{"formula": "8H-SiC", "sg": "P63mc, no. 186", "case": "B_C defect, Wyckoff site 2b, x = 1/3, y = 2/3, z = 0.22", "xc": "r²SCAN with HSE06 band edges", "full width at half maximum of the emission band at room temperature for electron capture at charge 0 [eV]": 0.42}
{"formula": "rhombohedral GeSe", "sg": "R-3m, no. 166", "xc": "r²SCAN+rVV10", "computed band gap energy Eg of the free-standing monolayer [eV]": 2.63, "computed lowest single-layer direct bandgap [eV]": 2.84}
{"formula": "cubic Mg3P2", "case": "Li_i defect, defect formation energy minimized over growth conditions", "xc": "r²SCAN with HSE06 band edges", "midgap formation energy [eV]": -0.60}
{"formula": "dolomite-type BaTiB2O6", "case": "Sm_Ba defect", "xc": "r²SCAN with HSE06 band edges", "remark": "further charges may be stable; The perfect crystal gains by a distortion that a defect or a carrier set off in another calculation, so it is probably unstable at 0 K, and these numbers are for the undistorted form; 4f levels left out", "(0/+) level relative to the valence band maximum [eV]": 3.28, "(0/+) level's depth below the conduction band minimum [eV]": 0.96}
{"formula": "monoclinic Zn3Ni2Ca4", "sg": "C2/m, no. 12", "case": "(001) slab, Ca termination above Zn", "xc": "r2SCAN", "surface formation energy [J/m2]": 0.55}
{"formula": "tetragonal PtHfSr", "sg": "P4/nmm, no. 129", "case": "(001) slab, Sr termination above Pt", "xc": "r2SCAN", "directionally averaged tensile surface stress [N/m]": 1.2}
{"formula": "GaAl4P5", "sg": "Imm2", "case": "C on P's site, site 4d at 0 0.3 0.75, in the growth that favours it most", "xc": "r²SCAN with HSE06 band edges", "midgap formation energy [eV]": 1.13}
{"formula": "trigonal BaSb2O6", "sg": "P-31m, no. 162", "case": "N_O defect", "xc": "HSE06", "(0/+) level relative to the valence band maximum [eV]": 1.40, "(0/+) level's depth below the conduction band minimum [eV]": 3.43, "(-/0) level relative to the valence band maximum [eV]": 3.00, "(-/0) level's depth below the conduction band minimum [eV]": 1.83}
{"formula": "tetragonal Pd2CaAs2", "sg": "I4/mmm, no. 139", "case": "(101) slab, Pd termination above As and, on the other side, Ca termination above Pd", "xc": "r2SCAN", "surface energy averaged over both terminations [J/m2]": 0.83, "mean direction-averaged surface stress (tensile positive) [N/m]": 0.7}
{"formula": "beta-Ga2O3", "sg": "C2/m, no. 12", "case": "Cl_O–Ti_Ga", "xc": "PBE0", "binding energy of the complex (Cl_O^{+} + Ti_Ga^{+} -> (Cl_O–Ti_Ga)^{2+}, energy released on pairing) [eV]": -0.67, "binding energy of the complex (Cl_O^{+} + Ti_Ga^{0} -> (Cl_O–Ti_Ga)^{+}, energy released on pairing) [eV]": -0.04}
{"formula": "hexagonal Al3NiCa2", "sg": "P63/mmc, no. 194", "case": "(10-10) slab, Ca2Al termination above 2 Al", "xc": "r2SCAN", "surface formation energy [J/m2]": 0.93}
{"formula": "monoclinic Ba3Si4P6", "sg": "P21/m, no. 11", "case": "S_P defect, 4f position, fractional coordinates 0.29, 0.0, 0.18", "xc": "DD-RSH-CAM", "(0/+) level relative to the valence band maximum [eV]": 1.13, "(0/+) level's depth below the conduction band minimum [eV]": 0.00}
{"formula": "rhombohedral Rb3CrO6H6", "sg": "R-3c, no. 167", "case": "(11-20) slab, 2 Rb termination above 2 O, from the bulk band edges", "xc": "r²SCAN+U", "ionization energy [eV]": 3.55}
{"formula": "zinc-blende ZnTe", "case": "Li diffusing interstitially, q=+1", "xc": "RPA+ on r²SCAN's orbitals", "remark": "this method missed its lab check", "energy barrier for migration in three dimensions [eV]": 0.33}
{"formula": "monoclinic Hf2BaO5", "sg": "C2/m, no. 12", "xc": "r²SCAN with HSE06 band edges", "p-type doping limit above the VBM [eV]": 1.29, "EC − EF at the n-type dopability limit [eV]": 0.38}
{"formula": "BaSr2AlO4F", "sg": "I4/mcm", "case": "N on O's site", "xc": "HSE06", "(-/0) level relative to the valence band maximum [eV]": 2.59, "(-/0) level's depth below the conduction band minimum [eV]": 3.52}
{"formula": "cubic Ru2TiSc", "sg": "Fm-3m, no. 225", "case": "(111) slab, a half layer of Sc termination above Ru", "xc": "r2SCAN", "surface formation energy [J/m2]": 2.65}
{"formula": "tilasite (CaMgAsO4F)", "case": "Mn_Mg defect", "xc": "r²SCAN with HSE06 band edges", "full width at half maximum of the emission band at room temperature for electron capture at charge +1 [eV]": 0.80}
{"formula": "orthorhombic Al2Ga3P3S3", "sg": "Pmm2, no. 25", "case": "Va_S defect, 1b position, fractional coordinates 0, 0.5, 0.22", "xc": "r²SCAN with HSE06 band edges", "remark": "further charges may be stable", "full width at half maximum of the emission band at room temperature for electron capture at charge +2 [eV]": 0.52}
{"formula": "Na2PdO2", "sg": "Immm", "case": "interstitial Na", "xc": "r²SCAN with HSE06 band edges", "remark": "further charges may be stable", "zero-phonon line for hole capture in charge state 0 [eV]": 2.14, "structural relaxation energy after a defect of charge 0 captures a hole [eV]": 0.89, "⟨ħω⟩ (h⁺ capture, initial q = 0) [meV]": 55, "lower bound on the Huang–Rhys factor S for hole capture in charge state 0": 16.2, "classical activation energy for non-radiative capture of a hole by the defect with charge 0 [eV]": 0.44, "free-to-bound emission peak (radiative hole capture, initial q = 0) [eV]": 1.25}
{"formula": "Ca6MoO8", "sg": "I4/mmm", "case": "(110) surface, ending in Ca2MoO4 over O, from the bulk band edges", "xc": "HSE06", "conduction band minimum below the vacuum level [eV]": 1.39}
{"formula": "tetragonal ZnAs2", "sg": "P43212, no. 96", "case": "H_i defect, defect formation energy minimized over growth conditions", "xc": "r²SCAN with HSE06 band edges", "midgap formation energy [eV]": 1.66}
{"formula": "monoclinic KC6HO4Cl2·2H2O", "sg": "P21/c, no. 14", "xc": "r²SCAN+rVV10", "exfoliation energy [meV/Å^2]": 25.1, "energy cost per atom of exfoliating a layer [meV per atom]": 29, "exfoliation energy without layer relaxation [meV/Å^2]": 35.8, "ionization potential (IP) of the isolated layer [eV]": 6.00, "electron affinity EEA of the free-standing monolayer [eV]": 4.38}
{"formula": "Ba2H3Br", "sg": "P-3m1", "case": "(10-11) surface, ending in half a plane of H over H and Ba", "xc": "r2SCAN", "shift of the outer H atoms toward the vacuum, relative to the slab midplane [angstrom]": -0.58}
{"formula": "rhombohedral MgCN2", "sg": "R-3m, no. 166", "case": "Ce_Mg defect", "xc": "HSE06", "(+/2+) level relative to the valence band maximum [eV]": 0.32, "(+/2+) level's depth below the conduction band minimum [eV]": 4.76}
{"formula": "hexagonal RuScSi", "case": "neutral Va_Sc defect, scandium chemical potential at its upper limit", "xc": "r2SCAN", "formation enthalpy [eV]": 3.78}
{"formula": "Li2PtH6", "sg": "Fm-3m", "case": "H vacancy", "xc": "r²SCAN with HSE06 band edges", "no. of unpaired electrons for defect charge +1": 0.00, "no. of unpaired electrons for defect charge 0": 1, "no. of unpaired electrons for defect charge -1": 0.00}
{"formula": "Ca2Ni3O8", "sg": "C2/m", "case": "(110) surface, ending in O over O and Ca, from the bulk band edges", "xc": "r²SCAN+U", "ionization energy [eV]": 5.75}
{"formula": "tetradymite (Bi2Te2S)", "sg": "R-3m", "case": "Sn on Bi's site, in the growth that favours it most", "xc": "r²SCAN+rVV10 with HSE06 band edges", "remark": "further charges may be stable", "midgap formation energy [eV]": 0.43}
{"formula": "β-Si3N4", "sg": "P63/m", "case": "Ge on Si's site next to Si on N's site", "xc": "HSE06", "remark": "Ge_Si–Si_N(+1) can rearrange into a lower defect; the host may rearrange around Ge_Si–Si_N(+1); Ge_Si–Si_N can rearrange into a lower defect", "(+/2+) level relative to the valence band maximum [eV]": 1.48, "(+/2+) level's depth below the conduction band minimum [eV]": 4.30, "(-/+) level relative to the valence band maximum [eV]": 2.36, "(-/+) level's depth below the conduction band minimum [eV]": 3.41}
{"formula": "Sr2ZnP2", "sg": "Cmc21", "case": "La on Sr's site, site 4a at 0 0.03 0, in the growth that favours it most", "xc": "r²SCAN+rVV10 with HSE06 band edges", "midgap formation energy [eV]": 0.22}
{"formula": "monoclinic InCaF5", "sg": "C2/c, no. 15", "case": "In_Ca defect", "xc": "r²SCAN with HSE06 band edges", "(-/+) level relative to the valence band maximum [eV]": 5.73, "(-/+) level's depth below the conduction band minimum [eV]": 1.64}